Computed values

- zinc phosphide (Zn3P2) (Ia-3, cubic), +3% equibiaxial strain in (001): PBE energy relative to the unstrained cell 9.829 meV/atom, mean in-plane stress, positive in tension 2.717 GPa
- Pb2PNbO6 (Pmm2, orthorhombic): B3LYP (remark: doubtful: the step to a band edge, which was taken from another method's bands, may not hold here) calculated band gap 0.98 eV